Computed values

With r2SCAN shifted to the HSE06 gap, we obtain for Na₂BiPuS₄ in P2/m, no. 10 a refractive index n for 589 nm light polarised normal to (001) of 2.42, a n (E ∥ a, λ = 589 nm) of 2.63 and a RI at 589 nm (along b) of 2.69.